At the r2SCAN+rVV10 level, AlAs4Sn2Zn (space group I-42m, #121) shows an ε_1 at 633 nm of 9.8 and an imaginary part of the dielectric function at 633 nm of 1.8.
According to DFT (r2SCAN), Lu2Rh3Cd (space group P-3m1) has an ε_1 at 633 nm of -4.5 and an imaginary part of the dielectric function at 633 nm of 16.
At the DFT (r2SCAN) level, Hf6NS (space group R-3, #148) shows an ε_1 at 633 nm of 3.8 and an imaginary part of the dielectric function at 633 nm of 19.
According to DFT (r2SCAN), HfNiRhZn (space group I-4m2, #119) has an ε_1 at 633 nm of -1.1 and an imaginary part of the dielectric function at 633 nm of 19.
According to r2SCAN+rVV10, Ra2SrN2 (space group P-3m1) has an ε_1 at 633 nm of 1.1 and an imaginary part of the dielectric function at 633 nm of 9.6.
According to DFT (r2SCAN), CaCuZn (space group Pnma, #62) has an ε_1 at 633 nm of -11 and an imaginary part of the dielectric function at 633 nm of 17.
According to DFT (r2SCAN), BRu2YZn2 (space group P4/mmm, #123) has an ε_1 at 633 nm of 6.0 and an imaginary part of the dielectric function at 633 nm of 15.
At the DFT (r2SCAN) level, MgRhRuZr (space group P4mm, #99) shows an ε_1 at 633 nm of 1.6 and an imaginary part of the dielectric function at 633 nm of 15.
According to DFT (r2SCAN), B3V2 (space group Cmcm, #63) has an ε_1 at 633 nm of 0.72 and an imaginary part of the dielectric function at 633 nm of 21.
According to DFT (r2SCAN), Au11BaGa (space group C2/m, #12) has an ε_1 at 633 nm of -12 and an imaginary part of the dielectric function at 633 nm of 13.
At the DFT (r2SCAN) level, PdSn3Sr (space group I4mm, #107) shows an ε_1 at 633 nm of 0.51 and an imaginary part of the dielectric function at 633 nm of 23.
According to DFT (r2SCAN), Co6ScSi6 (space group P6/mmm, #191) has an ε_1 at 633 nm of -0.39 and an imaginary part of the dielectric function at 633 nm of 9.4.
According to DFT (r2SCAN), YPtZn11 (space group C2/m) has an ε_1 at 633 nm of -11 and an imaginary part of the dielectric function at 633 nm of 18.
According to DFT (r2SCAN), Pd6SiY2 (space group Fm-3m, #225) has an ε_1 at 633 nm of 3.6 and an imaginary part of the dielectric function at 633 nm of 18.
According to DFT (r2SCAN), In2Li3Mg3 (space group R3m, #160) has an ε_1 at 633 nm of 25 and an imaginary part of the dielectric function at 633 nm of 39.
At the DFT (r2SCAN) level, ordered Ba0.5Ca0.5PdGa (space group P-3m1, #164) shows an ε_1 at 633 nm of -9.5 and an imaginary part of the dielectric function at 633 nm of 8.4.
At the DFT (r2SCAN) level, As3CuNi4Y2 (space group P-4m2, #115) shows an ε_1 at 633 nm of -0.44 and an imaginary part of the dielectric function at 633 nm of 12.
According to r2SCAN+U, Bi2CoPd3O8 (space group P-1) has an ε_1 at 633 nm of 9.2 and an imaginary part of the dielectric function at 633 nm of 3.3.
At the DFT (r2SCAN) level, ordered Ta0.75Nb0.25 (space group P4/mmm, #123) shows an ε_1 at 633 nm of -3.7 and an imaginary part of the dielectric function at 633 nm of 7.9.
At the r2SCAN+rVV10 level, Ba2Ga2InSb4 (space group C2/m, #12) shows an ε_1 at 633 nm of 9.2 and an imaginary part of the dielectric function at 633 nm of 16.
At the DFT (r2SCAN) level, CaPd3Y2 (space group P4/mmm, #123) shows an ε_1 at 633 nm of -8.3 and an imaginary part of the dielectric function at 633 nm of 8.6.
At the r2SCAN+rVV10 level, BiHgN (space group C2/m, #12) shows an ε_1 at 633 nm of 7.1 and an imaginary part of the dielectric function at 633 nm of 17.
At the DFT (r2SCAN) level, NiPdPtZn (space group I-4m2) shows an ε_1 at 633 nm of -3.7 and an imaginary part of the dielectric function at 633 nm of 28.
According to DFT (r2SCAN), DyRu2Si2 (space group I4/mmm, #139) has an ε_1 at 633 nm of 5.7 and an imaginary part of the dielectric function at 633 nm of 15.
According to DFT (r2SCAN), La2YGa2 (space group P4/mbm) has an ε_1 at 633 nm of -2.2 and an imaginary part of the dielectric function at 633 nm of 10.
According to DFT (r2SCAN), Ag3AlGa (space group Cmcm, #63) has an ε_1 at 633 nm of -19 and an imaginary part of the dielectric function at 633 nm of 20.
At the DFT (r2SCAN) level, AlCaGa3Ir (space group Pmma, #51) shows an ε_1 at 633 nm of 15 and an imaginary part of the dielectric function at 633 nm of 28.
According to DFT (r2SCAN), Ga4La2Sr (space group Immm, #71) has an ε_1 at 633 nm of 3.1 and an imaginary part of the dielectric function at 633 nm of 19.
According to DFT (r2SCAN), MnAu4Bi (space group P4/mmm) has an ε_1 at 633 nm of -12 and an imaginary part of the dielectric function at 633 nm of 19.
At the DFT (r2SCAN) level, CrNi9Ge2 (space group P4/mmm) shows an ε_1 at 633 nm of -13 and an imaginary part of the dielectric function at 633 nm of 27.
At the DFT (r2SCAN) level, LaCu6P2 (space group P4/mmm) shows an ε_1 at 633 nm of -0.92 and an imaginary part of the dielectric function at 633 nm of 15.
According to DFT (r2SCAN), Fe3Ta4 (space group P6/mmm, #191) has an ε_1 at 633 nm of 1.7 and an imaginary part of the dielectric function at 633 nm of 29.